{"compound": "HfZrO4", "space_group": "R-3m", "system": "on the lattice of HfVO4", "method": "PBEsol", "calculated minimum vertical band gap [eV]": 3.973}
{"compound": "Cd4Hg2S5Te", "space_group": "No. 156", "method": "PET-MAD-S 1.6+D3(BJ) (machine-learned potential)", "stiffness matrix element C44 [GPa]": 11.41, "ν_VRH": 0.389, "aggregate compressional wave velocity VP [km/s]": 3.541, "shear sound speed (polycrystalline) [km/s]": 1.507, "elastic Debye temperature θD [K]": 169.9}
{"compound": "Li2TaNbO6", "space_group": "R-3", "system": "-2% biaxial strain in the (0001) plane", "method": "PBE0@PBE", "calculated minimum vertical band gap [eV]": 5.694}
{"compound": "HgCdS2", "space_group": "No. 156", "method": "PBEsol", "calculated bandgap [eV]": 0.16}
{"compound": "B2NP", "space_group": "No. 187", "method": "LDA", "G_VRH [GPa]": 49.99, "VRH Young's modulus [GPa]": 127.6, "stiffness matrix element C11 [GPa]": 479.9, "stiffness matrix element C12 [GPa]": 223.2, "stiffness matrix element C13 [GPa]": 1.23, "stiffness matrix element C33 [GPa]": 32.06}
{"compound": "ZrCrN2", "space_group": "No. 123", "method": "revTPSS", "remark": "doubtful: it includes the strain energy of another functional's geometry", "E_f [eV atom⁻¹]": -1.11}
{"compound": "BaPbRu2O6", "space_group": "No. 121", "method": "r2SCAN", "net magnetization [μB/atom]": 0.42}
{"compound": "silica (SiO2)", "space_group": "No. 33", "system": "+1.5% shear strain between [100] and [010]", "method": "optB88-vdW", "remark": "doubtful", "harmonic average of the effective mass of holes over crystal directions [m_e]": 2.342}
{"compound": "wurtzite cadmium sulfide", "space_group": "No. 186", "system": "+2% biaxial strain in the (0001) plane", "expt.": "unstrained CdS (P63mc): band gap = 2.4 eV (295 K)", "method": "HSE06@PBE", "calculated bandgap [eV]": 2.05}
{"compound": "HfZrMo4N6", "space_group": "P312", "system": "+1% biaxial strain in the (0001) plane", "method": "PBE", "density of states within about 0.4 eV of the Fermi energy [states/eV per atom]": 0.328}
{"compound": "SrY2FeO5", "space_group": "P4/mbm", "method": "r2SCAN", "net magnetization [μB/atom]": 0.44}
{"compound": "chromium nitride (CrN)", "space_group": "No. 194", "method": "vdW-DF-cx", "remark": "doubtful", "density of states within about 0.2 eV of the Fermi energy [states/eV per atom]": 0.707, "average Fermi velocity [10⁵ m/s]": 3.663}